Calculated properties

zinc-blende GaP, copper-on-gallium substitution, charge -1, spin 1/2, about C1 symmetry, nucleus: P with 4 Ga at 2.36 to 2.38 Å, 5.89 Å from the atom with the most spin, mean of 2 alike by r2SCAN on HSE06 geometries (remark: the isotropic part lacks core polarization) → isotropic ³¹P hyperfine coupling a 29.1 MHz, axial ³¹P hyperfine coupling b (A∥ = a + 2b) 10.8 MHz
zinc-blende InP in F-43m, vacancy of In next to interstitial H, charge -1, spin 1/2, about Cs symmetry, nucleus: P with 4 In at 2.56 to 2.57 Å, 4.05 Å from the atom with the most spin by r2SCAN on HSE06 geometries (remark: the isotropic part lacks core polarization) → isotropic ³¹P hyperfine coupling a 35.4 MHz, axial ³¹P hyperfine coupling b (A∥ = a + 2b) 15.7 MHz